Simulation summary

[DFT-r2SCAN] Na₃VTe₄ (sodium vanadium telluride) (#160): enthalpy of formation = -0.74 eV per atom
[DFT-HSE06] KCuH₃ (potassium copper hydride) (#194) (remark: doubtful: the run may have ended in a false, metastable or unconverged electronic or spin state): enthalpy of formation = 0.02 eV per atom
[DFT-r2SCAN] IrCuAl6 (P-6m2): enthalpy of formation = -0.34 eV per atom
[PET-OMat-S (machine-learned potential)] Cs₄Ag₂AsSb (#38): enthalpy of formation = -0.39 eV per atom
[DFT-HSE06] Ru-Rh-Ni compound Ru₂Rh₄Ni₅ (#2): enthalpy of formation = 0.18 eV per atom
[PET-OMat-S (machine-learned potential)] Co-Ni compound Co₂Ni₃ (#139): enthalpy of formation = -0.01 eV per atom
[rev-vdW-DF2] SOBr2 (P21/m): enthalpy of formation = -0.65 eV per atom
[DFT-r2SCAN] Ti4Co8Sn3Si (R-3m): enthalpy of formation = -0.45 eV per atom
[SevenNet-0 (machine-learned potential)] RuAuF6 (P-31c): enthalpy of formation = -1.36 eV per atom
[SevenNet-l3i5 (machine-learned potential)] MnNi3Al2 (P4/mmm): enthalpy of formation = -0.45 eV per atom
[HSE06+D3(BJ)] C7H6N4S (P-1) (remark: doubtful: it includes the strain energy of another functional's geometry): enthalpy of formation = 0.11 eV per atom
[DFT-r2SCAN] ZrGe₃ (zirconium germanide) (#63): enthalpy of formation = -0.37 eV per atom
[DFT-HSE06] Ir-Ni-Cu compound Ir₄NiCu₅ (#156) (remark: doubtful: it includes the strain energy of another functional's geometry): enthalpy of formation = 0.09 eV per atom
[DFT-PBEsol] Zr₃AlSe (zirconium aluminum selenide) (#63): enthalpy of formation = -0.70 eV per atom
[DFT-r2SCAN] wurtzite ZnSe: enthalpy of formation = -0.84 eV per atom; vs experimental value: ZnSe (F-43m): formation enthalpy = -159.1 kJ/mol, or -0.8245 eV/atom (298 K)
[DFT-r2SCAN] Co₂OS (#122) (remark: not the ground state; doubtful): enthalpy of formation = -0.47 eV per atom